Computed values

1. (111) surface of germanium with every outermost atom terminated by a single hydrogen atom, etch step (*Ge)Si(OH)3 + HF(g) + H2O(g) → *GeH + H2O(g) + SiF(OH)3(g) (HF breaking the last Si-Ge back bond, with H2O as the proton's relay), 1.25 nm² cell: r2SCAN+rVV10 Δμ per cell along the outward normal (final minus initial surface, any gaseous product removed) -0.08 e Å
2. Si(100)(2×1) with two Br atoms per dimer (one on each Si), etch step (*Si)2(*SiBr)SiBr + F2(g) → (*Si)2SiBrF + *SiBrF (F2 breaking the Si-Si dimer bond), 1.18 nm² cell: r2SCAN+rVV10 Δμ per cell along the outward normal (final minus initial surface, any gaseous product removed) 0.00 e Å
3. amorphous SiO2 with 4.1 F per nm², etch step (*O)2SiF2 + CF4(g) → (*O)SiF3 + *OCF3 (CF4 breaking the Si-O back bond; once the site has reacted with 1 HF), at the Si that starts bonded to F at 1.56, F at 1.57, O at 1.60 and O at 1.60 Å, whose 1.60 Å bond breaks, 1.45 nm² cell: r2SCAN+rVV10 (remark: one patch of a glass that a learned potential made; one site of one small amorphous model; the surface is metastable, as it has a lower form) dipole change Δμ per cell along the outward surface normal (TS minus starting surface) 1.16 e Å, change in surface-normal dipole per cell with products adsorbed vs. the pre-reaction surface (outward positive) 0.04 e Å
4. hydrogen-passivated Si₀.₅Ge₀.₅(100)-2×1 surface with a single H bonded to every dimer atom, etch step (*Si)GeH3 + *Ge-H → *Si + *Ge + GeH4(g) (GeH4 leaving, with a neighbour's H; once the site has reacted with 2 H2), at the Ge that starts bonded to H at 1.53, H at 1.53, H at 1.54 and Si at 2.40 Å, whose 2.40 Å bond breaks, 1.22 nm² cell: r2SCAN+rVV10 (remark: one random arrangement of the alloy) dipole change Δμ per cell along the outward surface normal (TS minus starting surface) 0.04 e Å, Hirshfeld (stockholder) charge of the reacting silicon atom in the activated complex 0.01 e, Hirshfeld (stockholder) charge of the reacting hydrogen atom in the activated complex -0.07 e